Simulation summary

PBEsol gives a neutral Mn-on-Pd antisite in MnFe11Pt2Pd2 in Amm2 (32-atom cell) (remark: doubtful) a mean density of states in a window of roughly ±0.4 eV centred on E_F of 1.202 states/eV per atom, a spin polarization near the Fermi level of -27.20 %, a net μ_spin per cell of 61.18 μB and a maximum spin magnetic moment on a single atom of 3.231 μB. PBEsol gives the (110) surface of GaGe2Bi in I-42d (4.2 Å film) a mean density of states in a window of roughly ±0.2 eV centred on E_F of 0.309 states/eV per atom. MACE-MPA-0 (machine-learned potential) gives BaSrIrBiO6 in #1 a θ_D from elastic constants of 283.5 K. r2SCAN predicts that indium on the mercury site (In(Hg)) (site 2 of 2) in ordered Cd0.2Hg0.8Te in #8 (1 in 12) has a unit-cell edge length a of 8.008 Å, a lattice parameter b of 23.38 Å, a length of lattice vector c of 4.653 Å, an average distance from the impurity site to the 4 nearest atoms of 2.849 Å and a lattice volume change on a per-atom basis of 1.105 %. SevenNet-0 (machine-learned potential) predicts that VCo4Al5 in #123 has a frequency of the lowest Γ-point optical mode (negative values denote imaginary frequencies) of 78.60 cm⁻¹. r2SCAN gives a neutral vacant cobalt site (Va(Co)) in ScRhCoIn in #216 (32-atom cell, from the pure elements) a formation enthalpy of 0.16 eV. r2SCAN predicts that indium on the tin site (In(Sn)) (next to 2 Si and 2 Sn) in ordered Sn0.25Ge0.1875Si0.5625 in #6 (1 in 8) has a unit-cell edge length a of 7.091 Å, a lattice parameter b of 4.040 Å, a length of lattice vector c of 13.53 Å, an average distance from the impurity site to the 4 nearest atoms of 2.628 Å and a lattice volume change on a per-atom basis of -0.170 %. r2SCAN+SOC gives SrAuZn3 in I4mm an E_form of -0.41 eV atom⁻¹.